CrNbP2W2 (P4mm), W_Nb (q = 0), 24-atom supercell
functional: AM05
N(E) within ~0.4 eV of EF: 0.584 states/eV per atom